Calculated properties

PBEsol + Landauer transport predicts that O_i at the fcc Ir asymmetric Σ75 (3 -4 0)/(2 -11 10) GB (52.2° misorientation) (site at rank 16 of 132 in descending stability according to a machine-learned interatomic potential, solute atoms per area 0.9 nm⁻²) (remark: the same calculation in r2SCAN missed its lab check on pure metals' clean boundaries) has an increase in resistance-area product over the clean boundary of 0.021 fΩ m², a Sharvin-corrected specific resistance of 0.593 fΩ m², an electron reflection coefficient R (mean), (3 -4 0) side incidence of 55.1 %, an electron reflection coefficient R (mean), (2 -11 10) side incidence of 54.5 % and a ballistic Landauer conductance per unit area of 0.9238 ×10¹⁵ S/m².

r²SCAN+rVV10 gives a slab model of the orthorhombic Pca21 Hf0.5Zr0.5O2 (100) surface (free-standing, 6 cation layers) (polar axis c, Hf and Zr in alternate planes, with 1 × (3 O replaced by 2 N) on each face per 26 Å² cell) (remark: not checked against measurements) an average nearest-neighbour bond length in cation plane 1 starting from the polarisation's positive face of 2.064 Å, an average nearest-neighbour bond length in cation plane 2 starting from the polarisation's positive face of 2.125 Å, an average nearest-neighbour bond length in cation plane 3 starting from the polarisation's positive face of 2.139 Å, an average nearest-neighbour bond length in cation plane 4 starting from the polarisation's positive face of 2.138 Å, an average nearest-neighbour bond length in cation plane 5 starting from the polarisation's positive face of 2.129 Å and an average nearest-neighbour bond length in cation plane 6 starting from the polarisation's positive face of 2.076 Å.

r2SCAN meta-GGA predicts that an O atom (bonded to 2 Ga and 2 Zn; 3.85 Å from the defect) at interstitial H (charge -1; as a hydroxyl; nearest metals Zn at 2.3 Å, Zn at 2.4 Å, Ga at 2.6 Å, Ga at 2.6 Å and Ga at 2.9 Å) in amorphous Ga-Zn mixed oxide with a molar Ga-to-Zn ratio of 1:2 (remark: such values missed their lab check; a learned potential made the glass; metals trap two of the electrons, and in HSE06 such forms are almost never as stable as charge +1) has a ¹⁷O QCC (C_Q) of 2.11 MHz and a quadrupolar asymmetry of 0.45.

HISS gives a-In-Ga-Zn-O (In:Ga:Zn = 5:1:3) containing an O_i defect (E_F = E_CBM, μ = ½E(O2)) (remark: a learned potential made the glass; not checked against measurements, and a related check on crystals missed) a standard deviation of the site-dependent formation energy for the charge state q = 0 of 0.22 eV and a standard deviation of the site-dependent formation energy for the charge state q = -2 of 0.45 eV.